With r²SCAN, we obtain for AuYCaS3 in Cmcm a nearest neighbours (Au–S) of 2.45 Å, a nearest neighbours (Y–S) of 2.77 Å and a nearest neighbours (Ca–S) of 2.84 Å.
With r²SCAN, we obtain for MgCaK2H6 in Fm-3m a nearest neighbours (Mg–H) of 1.98 Å, a nearest neighbours (Ca–H) of 2.23 Å and a nearest neighbours (K–H) of 2.98 Å.
Calculations on InIr4La in F-43m with r²SCAN yield a nearest neighbours (Ir–Ir) of 2.66 Å, a nearest neighbours (Ir–In) of 3.14 Å and a nearest neighbours (La–Ir) of 3.15 Å.
With r²SCAN, we obtain for ScRhInAl4 in P4/mmm a nearest neighbours (Rh–Al) of 2.52 Å, a nearest neighbours (In–Al) of 2.98 Å and a nearest neighbours (Sc–Al) of 2.98 Å.
With r2SCAN+rVV10, we obtain for C16H18Au2Cl2S2 in P2_1/c a nearest neighbours (C–H) of 1.08 Å, a nearest neighbours (C–C) of 1.39 Å, a nearest neighbours (C–S) of 1.79 Å, a nearest neighbours (Au–S) of 2.25 Å and a nearest neighbours (Au–Cl) of 2.28 Å.
Calculations on Co2LiGe in Fm-3m with r²SCAN yield a nearest neighbours (Co–Ge) of 2.41 Å and a nearest neighbours (Li–Co) of 2.41 Å.
With r²SCAN, we obtain for Al3PtY2 in R-3m a nearest neighbours (Pt–Al) of 2.72 Å and a nearest neighbours (Y–Al) of 3.18 Å.
Calculations on Zn4Cu8Ca in I4/mmm with r²SCAN yield a nearest neighbours (Cu–Cu) of 2.44 Å, a nearest neighbours (Zn–Zn) of 2.44 Å, a nearest neighbours (Cu–Zn) of 2.47 Å and a nearest neighbours (Ca–Cu) of 3.05 Å.